When La4NdO3 (space group P6_3/mmc) is calculated with r²SCAN, the width of the hyperbolic energy window is 0.00 eV, the chroma √(a*² + b*²) is 9, the perceptual lightness L* is 77, the CIE a* is 0.00, the b* is 9 and the smallest principal plasma frequency ħω_p is 1.42 eV.

We ran r²SCAN on NiPt2In6 (space group I4/mmm) and found that its width of the hyperbolic energy window is 0.00 eV, its chroma √(a*² + b*²) is 8, its perceptual lightness L* is 78, its CIE a* is 8, its b* is 2 and its smallest principal plasma frequency ħω_p is 6.63 eV.

We ran r²SCAN on Na3IrB (space group P4/nmm) and found that its width of the hyperbolic energy window is 0.00 eV, its chroma √(a*² + b*²) is 22, its perceptual lightness L* is 78, its CIE a* is 2, its b* is 22 and its smallest principal plasma frequency ħω_p is 1.37 eV.

When In4SbTe3 (space group Pm-3m) is calculated with r2SCAN+rVV10, the width of the hyperbolic energy window is 0.00 eV, the chroma √(a*² + b*²) is 9, the perceptual lightness L* is 76, the CIE a* is 3, the b* is -9 and the smallest principal plasma frequency ħω_p is 6.16 eV.